first intermediate in the aqueous cleavage of the Si-P bond of Si(OH)3-PH2 (a cluster model of phosphorus-doped silicon) by F⁻, 3 further explicit waters, etchant at 1 mol/L, associative path; at this point: adduct
functional: B3LYP-D4/C-PCM
Si-P distance (bond to the leaving group): 2.287 Å
Si-F distance (new bond): 1.764 Å
angle between the new bond and the bond to the leaving group: 88 degrees